Calculations on the reaction Zn(C2H5)2(g) + NH2* → NH(ZnC2H5)* + C2H6(g) (exchange with a surface group; the two bonds swap partners) at a surface Al atom on (10$\bar{1}$0) face of AlN, otherwise bare (a neighbouring N bears H, 1.23 nm² cell) with r²SCAN+rVV10 (remark: the saddle covers only a later part of the step) yield a Zn-N distance at the transition state (a bond that the reaction forms) of 1.92 Å, a C-H distance at the transition state (a bond that the reaction forms) of 1.34 Å, a Zn-C distance at the transition state (a bond that the reaction breaks) of 3.68 Å, a N-H distance at the transition state (a bond that the reaction breaks) of 1.47 Å and a lower bound on the transition state's imaginary frequency of 1134 cm-1.